Calculated properties

1. Al<sub>2</sub>O<sub>3</sub>(0001) (α phase, bare surface), reaction AlCl3* + THF(g) → AlCl3(THF)* at a top Al atom (originally bonded to 3 O), 1.37 nm² supercell: rev-vdW-DF2//r²SCAN+rVV10 (remark: not checked against measurements; a state may be metastable) reaction energy for uptake of the ligand 1.38 eV
2. clean (-111) facet of m-HfO<sub>2</sub>, reaction Hf(Me2amd)* + H(Me2amd)(g) → Hf(Me2amd)2* + H* (on O) (Me2amd = N,N'-dimethylacetamidinate) at a top Hf atom (originally bonded to 6 O), 1.31 nm² supercell: rev-vdW-DF2//r²SCAN+rVV10 (remark: not checked against measurements; a state may be metastable) reaction energy for uptake of the ligand -0.71 eV
3. a-ZrF<sub>4</sub>, reaction Zr* + F* + SiI4(g) → ZrI* + SiFI3(g) at a top Zr atom (originally bonded to 6 F), 1.39 nm² supercell: rev-vdW-DF2//r²SCAN+rVV10 (remark: not checked against measurements; one site of one small amorphous model) reaction energy for uptake of the ligand -0.09 eV
4. HfF<sub>4</sub> (100) surface, reaction Hf(tfac)2* + F* + Htfac(g) → Hf(tfac)3* + HF(g) (tfac = trifluoroacetylacetonate) at a top Hf atom (originally bonded to 6 F), 1.52 nm² supercell: ωB97M-V//r²SCAN+rVV10 (remark: not checked against measurements; a state may be metastable; crowded by its periodic images) reaction energy for uptake of the ligand -0.18 eV
5. (11-20) face of alpha-AlF<sub>3</sub>, reaction Al(Me2amd)2* + F* + H(Me2amd)(g) → Al(Me2amd)3* + HF(g) (Me2amd = N,N'-dimethylacetamidinate) at a top Al atom (originally bonded to 5 F), 1.39 nm² supercell: rev-vdW-DF2//r²SCAN+rVV10 (remark: not checked against measurements; a state may be metastable) reaction energy for uptake of the ligand 1.66 eV
6. GaF<sub>3</sub>(01-12) slab at its fivefold-coordinated site, reaction Ga* + PEt3(g) → Ga(PEt3)* at a top Ga atom (originally bonded to 5 F), 2.01 nm² supercell: rev-vdW-DF2//r²SCAN+rVV10 (remark: not checked against measurements; a state may be metastable) reaction energy for uptake of the ligand -2.29 eV